First-principles data

r2SCAN gives LaMg₆In₂ in P4/mmm a B0 of 45 GPa.

SevenNet-l3i5 (machine-learned potential) gives MoPt2Cu in P4/mmm a B0 of 190 GPa.

PET-OMAD-S+D3(BJ) (machine-learned potential) predicts that SrSbAsO₆ in P312 has a B0 of 107 GPa.

PET-OMAD-S (machine-learned potential) predicts that TaVNbRu in Imma has a B0 of 207 GPa.

LC-ωPBE gives LiInGeF₆ in P312 a B0 of 27 GPa.

r2SCAN gives TiZrGe₂As₂ in P4mm a B0 of 119 GPa.

r2SCAN predicts that silver selenogallate in P4₂/m has a B0 of 9 GPa. In the lab, AgGaSe2 (chalcopyrite, I-42d) shows a bulk modulus of 54.8 GPa.

PBEsol predicts that CaNiCN in P4/nmm has a B0 of 158 GPa.

MACE-MPA-0+D3(BJ) (machine-learned potential) predicts that lithium magnesium borate in P1̄ has a B0 of 96 GPa.

MACE-MPA-0 (machine-learned potential) predicts that YRhAuAg in Pmmm has a B0 of 115 GPa.

PBEsol predicts that Ti2AgAl3 in Cmmm has a B0 of 119 GPa.

PET-OMat-S+D3(BJ) (machine-learned potential) predicts that In3Al2As3Bi2 in R3m has a B0 of 48 GPa.